DFT results

At the LAK level, NbTiSi$_{4}$ (space group P$\bar{1}$, No. 2) (remark: doubtful: it includes the strain energy of another functional's geometry) shows an alloy formation enthalpy from the Cmcm parent compounds NbSi$_{2}$ and TiSi$_{2}$ of 9.037 meV/atom.